First-principles data

vitreous TiSi₂O₆, one Kr atom, at the minimum-energy site of one simulation cell, centre 2.73 Å from the closest atom of the guest-free glass, closest contact Kr···O = 2.98 Å | PBE0-D3(BJ) on r2SCAN+rVV10 geometries (remark: not checked against measurements; a learned potential made the glass; bonds of the glass change; counted from a lower form of the glass) | solution energy (from the free gas, negative if bound): 0.16 eV
α-cristobalite SiO2(101) with 4.9 single silanols per nm², band of the Si-O stretch of OH bonded to Si (2 modes per cell) at the reacting site before the step Hf-O-H* + GaMe3 → Hf-O-GaMe2* + CH4 (earlier: HfCl4 binds at O-H and loses Cl as HCl, then H2O replaces the grafted group's Cl with OH, releasing HCl (three times)), 1.6 nm² cell | r2SCAN+rVV10 (remark: such values missed their lab check in r2SCAN+rVV10) | harmonic wavenumber of the band's lowest mode: 934 cm-1 | harmonic wavenumber of the band's highest mode: 960 cm-1
bare Rh(111) surface, ordered monolayer of the thiol C6H5F9S (R-SH → RS* + ½ H2, R = 1H,1H,2H,2H-perfluorohexyl), packing density 2.3 molecules/nm², 1 per supercell | rev-vdW-DF2 | number of gauche bonds in the tails: 0 per cell | mean number of bonds to the surface: 3 per molecule | mean bond length from the molecule's S to the surface's Rh: 2.50 Å
an N dangling bond (backed by two Si and one Ga) with added H near the interface of Si3N4 on the polar faces of Al0.25Ga0.75N, 1.1 Å into the amorphous Si3N4 from interface 1, the metal face, (0001), of Al0.25Ga0.75N against Si3N4 | HSE06 hybrid DFT (remark: one site in one model; a lower structure may be missing; not checked against measurements) | binding energy (positive if bound) relative to interstitial H 5.7 Å into the amorphous Si3N4 (Fermi level at mid-gap of Al0.25Ga0.75N): 1.55 eV
beta-gallium sesquioxide (space group C2/m, #12), substitutional Mo impurity at the Ga site (MoGa), Ga tetrahedral site, +1 charge state, 2 unpaired electrons, phonon–carrier scattering omitted, 1e20 defects cm⁻³ | r2SCAN + T-matrix and Boltzmann transport (remark: this method missed its lab check on dopants that give free carriers; leaves out scattering by the defect's spin or reorientation; the longest shear waves are probably too slow) | mean phonon-defect scattering rate from the mass change alone (1 THz): 0.012 ns⁻¹
hexagonal 4H-SiC(112̄0), initially bare, with S adsorbed at 0.9 per nm², removal of one surface atom as SiS(g), 1.07 nm² surface cell | r2SCAN+rVV10 (remark: not checked against measurements; an upper bound) | removal energy (at the easiest site found, with any ligands taken from the surface): 5.28 eV
wurtzite AlN with Mg on 16.7% of the cation sites and Zr on 16.7% of the cation sites, (0001) film at +1% biaxial strain, one quasi-random Al32Mg8Zr8N48 cell, lowest unconstrained path found for polarization reversal in 48 formula units | HSE06 on r2SCAN+rVV10 geometries | theoretical band gap (at the transition state): 2.92 eV
bare bixbyite In2O3(111), Cl atom (in Cl3Ti; bonded to Ti; one of 2 alike) of reacted TiCl4 (split into Cl3Ti (on In and O) and Cl (on In)), coverage 0.56 per nm² | r2SCAN ΔSCF on r2SCAN+rVV10 geometries (remark: its lab check passed, but had no case like this; other products may be lower) | core-level Cl 2p3/2 binding energy (from the vacuum level of the adsorbate-free surface, calibrated to one measured line): 203.51 eV
a bilayer of GaSe-type Ga2SSe (S-Ga-Ga-Se from the bottom) on HfS2 in AbC AbbA stacking, sites lettered from the bottom, anions in capitals, strained to a common lattice | rev-vdW-DF2 (remark: not checked against measurements; sensitive to the choice of valence shells) | interlayer spacing between the facing atomic planes: 3.001 Å
amorphous InGaZnO_x (In/Ga/Zn molar ratio 2/3/1), O atom (bonded to 1 In and 2 Ga; 3.98 Å from the defect) at an O vacancy (charge 0; the missing O was bonded to 2 In and 2 Ga; nearest metals Ga at 1.6 Å, In at 2.0 Å, In at 2.2 Å, Ga at 2.2 Å and Zn at 3.5 Å) | LAK on r2SCAN geometries (remark: such values missed their lab check; a learned potential made the glass) | quadrupole coupling C_Q of ¹⁷O: 4.39 MHz
Al₃Ru₂ (space group I4/mmm, #139), Pt diffusion by exchange with a vacancy, initial configuration Pt on Al site plus V(Al), ground-state pair has Pt shifted to the Ru site | r2SCAN meta-GGA (remark: this method missed its lab check; an upper bound) | activation energy of diffusion at a fixed vacancy concentration: 0.76 eV
amorphous Ga-Zn oxide (Ga:Zn = 1:1), O atom (bonded to 1 Ga and 2 Zn; 3.72 Å from the defect) at interstitial H (charge -1; as H on metal; nearest metals Ga at 1.5 Å, Zn at 2.1 Å, Ga at 2.7 Å, Zn at 2.9 Å and Ga at 3.1 Å) | HSE06 on r2SCAN geometries (remark: such values missed their lab check; a learned potential made the glass; usually not the lowest form at this charge) | quadrupole coupling C_Q of ¹⁷O: 5.23 MHz
gaseous Mo(CO)5(SMe2), name: pentacarbonyl(dimethyl sulfide)molybdenum | B2GP-PLYP-D3(BJ)//ωB97X-D3(BJ) (remark: not checked against measurements) | vertical ionization energy: 7.85 eV | adiabatic ionization energy: 7.63 eV | vertical electron affinity: 0.09 eV | adiabatic electron affinity (the anion is in loosely held pieces): 0.62 eV | anion vertical detachment energy (the anion is in loosely held pieces): 2.29 eV
the gas-phase dissociative ionization e⁻ + Nb(SiH3)F4 → Nb(SiH3)F3⁺ + F + 2 e⁻ | CCSD(T)//ωB97X-D3(BJ) (remark: not checked against measurements; a ground state's spin is unsure) | thermochemical threshold energy at 0 K: 13.12 eV
fluorinated wurtzite ZnO(10-10), with 11.9 F per nm², ligand transfer F* + SiH4 → H* + SiH3F, which hands H to a top Zn atom (originally bonded to 4 F and 1 O), 1.34 nm² cell | ωB97M-V//r2SCAN+rVV10 (remark: r2SCAN+rVV10 missed its lab check on barriers; the surface is metastable, as it has a lower form) | activation barrier (from the adsorbed state): 0.72 eV | transition-state energy (relative to the separated reactants): 0.40 eV | reverse barrier (from the adsorbed products): 0.88 eV | overall barrier (largest rise from any state to a later one, desorption included): 0.72 eV
β-trisilicon tetranitride, P–Ti defect pair (PSi–TiSi), charge -2, spin 1/2, about C1 symmetry, nucleus: Si with 4 N at 1.68 to 1.75 Å, 3.1 Å from the atom with the most spin, the lower in isotropic coupling's size of 2 such | DD-PBE0 on HSE06 geometries (remark: the isotropic part lacks core polarization) | isotropic ²⁹Si hyperfine coupling a: -19.3 MHz | axial ²⁹Si hyperfine coupling b (A∥ = a + 2b): -0.48 MHz
reaction of [Sn(OH)₆]²⁻ with C₆H₆O₂ in water to give [Sn(C₆H₄O₂)(OH)₄]²⁻ plus 2 H₂O, ligand, in any protonation state: catecholate | r2SCAN-D4/SMD//B3LYP-D4 with 12 explicit outer waters (remark: not checked against measurements, and ωB97M-V/SMD's mean absolute error on binding constants is 2.5 log units) | log10 of the equilibrium constant at 25 °C: 9.8
attack of OH⁻, accompanied by N(CH₃)₄⁺, that cleaves the Ge–Si bond of GeH₂(OH)-SiH₃ (a molecular model of SiGe) in water, 1 mol dm⁻³ preassociated etchant, 3 further water molecules treated explicitly, direct adduct-free route, not the lowest-lying one located | r2SCAN-D4/SMD//B3LYP-D4 (remark: this method missed its lab check; ωB97M-V's barriers for Ge and SiGe are far above those from measured etch rates) | Gibbs energy barrier at 25 °C (largest rise from the reactants or any minimum reached first): 91.7 kJ/mol
amorphous InGaZnO_x (In/Ga/Zn molar ratio 5/1/6), O atom (bonded to 1 In and 3 Zn at 1.90 to 2.38 Å), pristine, quenched model 7 | LAK on r2SCAN geometries (remark: such values missed their lab check; a learned potential made the glass) | quadrupole coupling C_Q of ¹⁷O: -2.54 MHz
amorphous InGaZnO_x (In/Ga/Zn molar ratio 1/3/2), nearest metal to an H on metal at interstitial H (charge -1) | r2SCAN meta-GGA (remark: such values missed their lab check; a learned potential made the glass; some sites aren't minima in HSE06; some sites include a lasting rearrangement of the glass; most sites probably have a lower form) | size of the quadrupole coupling C_Q of ⁶⁷Zn (mean over 14 sites where that is Zn): 22.3 MHz | size of the quadrupole coupling C_Q of ⁶⁷Zn (lowest of 14 sites where that is Zn): 6.1 MHz | size of the quadrupole coupling C_Q of ⁶⁷Zn (highest of 14 sites where that is Zn): 36.1 MHz | scatter (1σ) of the size of the quadrupole coupling C_Q of ⁶⁷Zn (over 14 sites where that is Zn): 8.8 MHz | size of the quadrupole coupling C_Q of ⁶⁷Zn (mean over the 11 sites where it's bonded to 3 O and 1 H): 22.8 MHz | size of the quadrupole coupling C_Q of ⁶⁷Zn (mean over the 3 sites where it's bonded to 4 O and 1 H): 20.5 MHz
bare Nb(110) surface, ordered monolayer of the carboxylic acid C5H10O2 (R-COOH → RCOO* + ½ H2, R = butyl), packing density 4.34 molecules/nm², 1 per supercell | rev-vdW-DF2 (remark: a carboxylate has bent over, and binds through its carbon too) | number of gauche bonds in the tails: 0 per cell | mean number of bonds to the surface: 9 per molecule | mean bond length from the molecule's O to the surface's Nb: 2.31 Å | mean bond length from the molecule's C to the surface's Nb: 2.50 Å
*HCOOH → *COOH + *H on Mo(110) predosed with iodine to 5.3 atoms nm⁻², surface cell area 1.12 nm² | r2SCAN+rVV10//rev-vdW-DF2 (remark: the same calculation in rev-vdW-DF2 missed its lab check on clean surfaces' barriers; the barrier may be too high, as the path starts above the reactants' lowest state; the layer rearranges into a higher form than its reference, and a lower one may exist) | activation barrier from the adsorbed reactant: 0.40 eV | reverse activation barrier from the separately adsorbed products: 0.96 eV | energy of the transition state less that on the clean surface, both relative to the gas: 0.84 eV
amorphous In-Ga oxide (In:Ga = 2:1), In atom (bonded to 5 O and 1 H; to 6 O without the defect; 2.03 Å from the defect) at an O vacancy holding one H (charge -1; as H on metal; the missing O was bonded to 2 In and 2 Ga; nearest metals In at 1.9 Å, Ga at 2.1 Å, In at 2.2 Å, Ga at 2.3 Å and Ga at 3.4 Å) | LAK on r2SCAN geometries (remark: such values missed their lab check, which had only other elements; a learned potential made the glass; it may ionize in a larger cell; metals trap two of the electrons, and in HSE06 such forms are almost never as stable as charge +1; includes a lasting rearrangement of the glass) | quadrupole coupling C_Q of ¹¹⁵In: -285 MHz
InP (indium monophosphide), substitutional Ta impurity at the In site (TaIn), lowest-energy configuration for each charge state | HSE06 hybrid DFT | transition level above the valence band top at a hydrostatic volume change of -1.5% (+2/+1): 0.518 eV | transition level above the valence band top at a hydrostatic volume change of +1.5% (+2/+1): 0.566 eV | transition level above the valence band top at -2% biaxial strain in the (001) plane in the most favourable orientation (+2/+1): 0.413 eV | transition level above the valence band top at +2% biaxial strain in the (001) plane in the most favourable orientation (+2/+1): 0.425 eV | transition level above the valence band top at -1% strain under uniaxial stress along [110] in the most favourable orientation (+2/+1): 0.477 eV | transition level above the valence band top at +1% strain under uniaxial stress along [110] in the most favourable orientation (+2/+1): 0.513 eV